First-principles data

rhombohedral Sn8S3Se4Te in R3m by r2SCAN (remark: doubtful: the gap is so narrow that the bands may be inverted) → electron effective mass m* 0.14 m_e
orthorhombic HgInF5 in Cmcm by PBEsol → electron effective mass m* 0.41 m_e
monoclinic Ca2HfZrN4 in P2/m by PBEsol (remark: doubtful) → electron effective mass m* 0.24 m_e
BAl6P6As in R3m by LDA → electron effective mass m* 0.22 m_e
orthorhombic MgGa2SnN4 in Pmm2 by r2SCAN+D3(BJ) → electron effective mass m* 0.14 m_e
monoclinic PtSiO3 in C2/m by HSE06 → electron effective mass m* 1.04 m_e
monoclinic SrPb3O4 in Pm by HSE06 → electron effective mass m* 0.35 m_e
monoclinic Al4Si4AsP3 in Cm by SOGGA (remark: doubtful) → electron effective mass m* 0.32 m_e
rhombohedral BaSb2As2O11 in R-3m by r2SCAN+D3(BJ) → electron effective mass m* 0.37 m_e
monoclinic Sr4AsSe2I in P2/m by PBEsol → electron effective mass m* 0.34 m_e
Ga2BP3 in P3m1 by WC+SOC → electron effective mass m* 0.38 m_e
monoclinic Mg6Se4TeS in Cm by HSE06 → electron effective mass m* 0.22 m_e
monoclinic BiSbTe2Cl2 in Pm by rVV10 → electron effective mass m* 0.16 m_e
hexagonal K2HfH6 in P-62m by WC → electron effective mass m* 1.40 m_e
Al5N2As3 in I-4m2 by r2SCAN+D3(BJ)-ATM → electron effective mass m* 0.35 m_e
monoclinic ScInY2N4 in C2/m by PBEsol → electron effective mass m* 0.37 m_e
rhombohedral MgB2SiO6 in R-3 by r2SCAN → electron effective mass m* 1.26 m_e
trigonal AlGeO3 in P-31m by PBEsol → electron effective mass m* 0.40 m_e
monoclinic Cs2Na2MgZnO4 in C2 by r2SCAN+D3(BJ)-ATM → electron effective mass m* 0.35 m_e
tetragonal BaYNO in P4/mmm by SCAN → electron effective mass m* 0.29 m_e
BaAl2SiSe6 in P1 by r2SCAN → electron effective mass m* 0.43 m_e
trigonal PbGe2SeTe2 in P3m1 by rVV10 → electron effective mass m* 0.21 m_e
orthorhombic LuNbO4 in Cmc21 by HSE06 → electron effective mass m* 1.40 m_e
cubic FrCsTiCl6 in F-43m by PBEsol → electron effective mass m* 2.52 m_e
trigonal RbAgHfF6 in P312 by PBEsol → electron effective mass m* 0.69 m_e
trigonal Ti3S5O in P31m by r2SCAN+D3(BJ) → electron effective mass m* 1.11 m_e
monoclinic Si2STe2Se in Cm by r2SCAN+D3(BJ) → electron effective mass m* 0.54 m_e
rhombohedral Pb4CdS4Se in R3m by r2SCAN+rVV10 (remark: doubtful) → electron effective mass m* 0.18 m_e
Sr2Mg3AsP7 in Cm by AK13 → electron effective mass m* 0.58 m_e
InGa2PAs2 in I-4m2 by r2SCAN+D3(BJ) → electron effective mass m* 0.06 m_e
TaIrSi in F-43m by PBEsol → electron effective mass m* 0.24 m_e
CaSnSe2 in R-3m by MS-B86bl → electron effective mass m* 0.23 m_e